6-atom Cu cluster on TiN(111), with a full layer of O in the places of the next N, and H on one O in three, unreacted with the surface | r2SCAN+rVV10 (remark: this method missed its lab check; rests on an intact structure that is metastable against reacting with the surface; an idealized termination; the flat form isn't level) | energy of the heaped or upright form less the flat-lying form -0.50 eV
a 4-atom Sn cluster on bare θ-TaN(0001), ending in Ta, unreacted with the surface | r2SCAN+rVV10 (remark: this method missed its lab check; a larger cell may hold a lower, longer shape; the slab's magnetism may be an artefact) | energy of the heaped or upright form less the flat-lying form 1.63 eV
a 4-atom Mo cluster on Cu(100), unreacted with the surface | RPBE (remark: the same calculation in r2SCAN+rVV10 missed its lab check) | energy of the heaped or upright form less the flat-lying form 1.45 eV
silver cluster (n = 4) on a monolayer WSe2 support, unreacted with the surface | PBEsol (remark: the same calculation in r2SCAN+rVV10 missed its lab check; the flat form may be barely stable, or a saddle) | energy of the heaped or upright form less the flat-lying form -0.19 eV
a 4-atom Bi cluster on Ru(0001), unreacted with the surface | RPBE (remark: the same calculation in r2SCAN+rVV10 missed its lab check; a larger cell may hold a lower, longer shape) | energy of the heaped or upright form less the flat-lying form 3.07 eV
iron cluster (n = 2) on a monolayer MoS2 support, unreacted with the surface | HSE06+D3(BJ)//r2SCAN+rVV10 (remark: the same calculation in r2SCAN+rVV10 missed its lab check; rests on an intact structure that is metastable against reacting with the surface) | energy of the heaped or upright form less the flat-lying form 0.21 eV
Ta_4 on fully CH3-terminated Si(111) (one CH3 on each top Si atom), unreacted with the surface | PBEsol (remark: the same calculation in r2SCAN+rVV10 missed its lab check; may include a change of the surface itself; rests on an intact structure that is metastable against reacting with the surface) | energy of the heaped or upright form less the flat-lying form -1.09 eV
In_4 on the (101) surface of α-cristobalite SiO2 bearing 4.9 F atoms per nm², unreacted with the surface | PBEsol (remark: the same calculation in r2SCAN+rVV10 missed its lab check) | energy of the heaped or upright form less the flat-lying form -0.01 eV